DFT results

* Tl6SePo2 (C2/m, #12): PBEsol density of states within about 0.2 eV of the Fermi level 0.103 states/eV per atom
* HfAgCu4 (F-43m): PBEsol density of states within about 0.4 eV of the Fermi level 0.441 states/eV per atom
* LiGaMn2O6 (R3, #146): SevenNet-l3i5 (machine-learned potential) shear modulus (Hill average) 73.52 GPa, Young's modulus (Hill average) 187.5 GPa, elastic constant C11 246.5 GPa, elastic constant C12 99.08 GPa, elastic constant C13 83.12 GPa, elastic constant C33 230.8 GPa
* TaNb5Co7 (R3m): BLYP density of states within about 0.4 eV of the Fermi level 1.278 states/eV per atom
* ordered Sn0.125Ge0.75Si0.125 (Cm, #8): r2SCAN density of states within about 0.4 eV of the Fermi level 0.045 states/eV per atom
* L12 TaRh3 (Pm-3m), (111) surface, 13.3 Å film: optB88-vdW work function 5.30 eV
* Ga5AsNSb3 (Cm): AM05 (remark: doubtful: it includes the strain energy of another functional's geometry) formation energy -0.10 eV per atom
* Cu3BiO4 (Pm-3n, #223): r2SCAN density of states within about 0.4 eV of the Fermi level 0.410 states/eV per atom
* Rb2Li2Zn2TeS3 (C2): HSE06 density 3.688 g/cm³, mean distance to the nearest neighbour 2.654 Å, lattice constant a 5.823 Å, lattice constant b 14.29 Å, lattice constant c 5.836 Å, β of the conventional cell 91.01 °
* Ti3Pd2 (110) surface (P4/mmm, #123), 4.0 Å thick film: MACE-MPA-0 (machine-learned potential) surface energy 1.67 J/m²
* In2AlN3 (I-4m2), (100) surface, 6.7 Å film: HSE06 electron affinity 4.16 eV
* La8N2P4BiSb (Amm2, #38): SG4 density of states within about 0.4 eV of the Fermi level 0.222 states/eV per atom
* Cd4Zn3Se2Te5 (R3m, #160), neutral Cd-site vacancy (V_Cd) (next to 4 Te), 42-atom supercell: PBEsol calculated gap between filled and empty levels 0.000 eV
* Zr4O4Te3S (I4mm, #107): HSE06+D3 volume 19.1 Å³ per atom
* ZrPtZn (P-62m, #189): SG4 (remark: doubtful: it includes the strain energy of another functional's geometry) formation energy -0.80 eV per atom
* Cs4NiO4 (C2/m): PET-OMat-S (machine-learned potential) volume 26.0 Å³ per atom